Computed values

B on C's site next to a vacancy of C in 3C-SiC (space group F-43m) (3C polytype, charge 0, spin 1/2, about Cs symmetry, nucleus: Si with 3 C at 1.87 to 1.92 Å, with the most spin) was studied in HSE06 (remark: the isotropic part lacks core polarization), where its ²⁹Si a_iso equals -159 MHz and its axial spin-dipolar term b of the ²⁹Si A-tensor (A∥ = a_iso + 2b) equals -20.8 MHz.